Computed values

compound	space group	system	method	result
Cu<sub>2</sub>BeSiTe<sub>4</sub>	I-4, no. 82	temperature: 300	r2SCAN+rVV10	κ<sub>L</sub> along c at 300 K (r2SCAN-BTE) 12.20 W/m-K
β-NaSn	-	-	r2SCAN's bands fitted to HSE06's (with spin-orbit coupling)	band-gap energy of the bands employed, from HSE06 with spin-orbit coupling (SOC) 0.72 eV
Bi3TaO7	P-1	-	a fit to the RPA's screening (on r2SCAN's bands)	screening parameter μ 1.31 Å⁻¹
MoTeSe	P63mc	-	HSE06, with r2SCAN's spin-orbit correction	calculated absorber energy bandgap (E<sub>g</sub>) in the photodiode 1.13 eV
In<sub>3</sub>Si<sub>23</sub>	Pm-3n, no. 223	-	r2SCAN	volume per atom 20.3 Å^3/atom
Ga<sub>2</sub>SiS	P-4m2, no. 115	-	r2SCAN+rVV10	magnetic moment per atom 0.00 Bohr magnetons per atom
Mo<sub>2</sub>GaC MAX phase	-	-	anisotropic Eliashberg theory in r2SCAN	superconducting transition temperature from anisotropic Eliashberg theory in r2SCAN, including any correction for spin-orbit coupling 10.8 K
Ta2Se3	P21/m	-	G₀W₀@r2SCAN	G0W0 quasiparticle lifetime of electrons 2 eV above the Fermi level 5.5 fs; G0W0 electron inelastic scattering length at 2 eV 1.5 nm; G0W0 electron inelastic scattering length at 5 eV 0.6 nm; inelastic lifetime τ of 2 eV holes in the G0W0 approximation 4.3 fs; inelastic mean free path (IMFP) of 2 eV holes from G₀W₀ 1.3 nm